| compound | space group | method | result |
|---|---|---|---|
| monoclinic In(TeO3)Br | P2_1/c, #14 | r²SCAN+rVV10 | average Bader charge of In 1.93 e; average Bader charge of Te 2.41 e; average Bader charge of Br -0.59 e; average Bader charge of O -1.25 e |
| Na2PdIn2O6 | C2/m | r²SCAN | unsigned quadrupole coupling constant (QCC) of In 157 MHz; frequency of the uppermost In NQR line 26.1 MHz |